Crystal; Symmetry; Method; Shear modulus (VRH average) [GPa]; Hill-averaged Young's modulus [GPa]; Energy relative to the rock-salt phase [meV/atom]; VRH Poisson's ratio; Longitudinal sound velocity v_l (polycrystalline) [km/s]; Polycrystalline shear wave velocity [km/s]; observed
RbF; P63/mmc; MACE-MPA-0 (machine-learned potential); 5.09; 14.28; 36.10; 0.402; 3.163; 1.279; "RbF (NaCl structure, Fm-3m): shear modulus = 12.84 GPa (polycrystal, 298 K, Voigt-Reuss-Hill average of single-crystal constants, from single-crystal elastic constants), Young's modulus = 33.35 GPa (polycrystal, 298 K, Voigt-Reuss-Hill average of single-crystal constants, from single-crystal elastic constants), Poisson's ratio = 0.299 (polycrystal, 298 K, Voigt-Reuss-Hill average of single-crystal constants, from single-crystal elastic constants); RbF (rock salt, Fm-3m): longitudinal speed of sound = 3.42 km/s (polycrystal), transverse speed of sound = 1.82 km/s (polycrystal)"